First-principles data

When a neutral Ta-on-Nb antisite in TaNbN2 (P-6m2) (36-atom cell, from the pure elements) is calculated with DFT (PBEsol), the ΔEf is -0.01 eV.
We ran vdW-DF-cx on Vac_Ga^{0} in ScGaAl2P4 (P4/mmm) ((001) biaxial strain ε = +3%, 32-atom cell, relative to the pure elements) (remark: doubtful: it includes the strain energy of another functional's geometry) and found that its ΔEf is 2.27 eV.
We ran DFT (PBE) on S_Mo^{0} in ordered W0.5Mo0.5S1.5Te0.5 (P3m1) (relative to the pure elements, supercell of 24 atoms) (remark: doubtful: it includes the strain energy of another functional's geometry) and found that its ΔEf is 6.36 eV.
When Vac_O^{0} (next to 2 Ga and 1 In) in ordered In0.5GaAl0.5O3 (Cm) (relative to the pure elements, supercell of 30 atoms) is calculated with r²SCAN+D4 (remark: doubtful: it includes the strain energy of another functional's geometry), the ΔEf is 3.47 eV.
We ran DFT (PBE) on Mo_i^{0} in potassium aluminum molybdate (P-3m1) (relative to the pure elements, supercell of 36 atoms) and found that its ΔEf is 4.59 eV.
We ran PET-OMat-S (machine-learned potential) on a neutral Te vacancy (site 4 of 4) in PtPdTe2Se2 (P3m1) (36-atom cell, from the pure elements) and found that its ΔEf is 0.98 eV.
We ran DFT (PBE) on H_i^{0} in MgRuN2 (R3m) (relative to the pure elements, supercell of 28 atoms) and found that its ΔEf is -0.46 eV.
When a neutral As vacancy (site 6 of 7) in GaAl6As7 (Cm) (42-atom cell, from the pure elements) is calculated with DFT (PBE), the ΔEf is 3.98 eV.